{"formula": "TiN(001)/m-HfO2(010)/TiN(001) stack with 7.5 extra O atoms per nm²", "case": "Ti atom (bonded to 5 N at 1.91 to 2.09 Å; 2.1 Å from the defect's centre; 0.4 Å into the electrode from the electrode's outer plane) at an O vacancy (1.6 Å into the monoclinic HfO2(010) from the electrode's outer plane) in a stack", "xc": "PBEsol ΔSCF on r²SCAN geometries", "remark": "atoms' shifts narrowly missed their lab check; one small model of the interface; a lower structure may be missing", "core-level Ti 2p binding-energy shift (relative to the same atom without the defect) [eV]": -0.40, "initial-state part of the Ti 2p shift (relative to the same atom without the defect) [eV]": -0.15, "final-state (screening) part of the Ti 2p shift (relative to the same atom without the defect) [eV]": -0.25}